Computed values

## Zr3VAu2 (space group Cm)
hybrid DFT (HSE06) results
volume: 19.4 Å³ per atom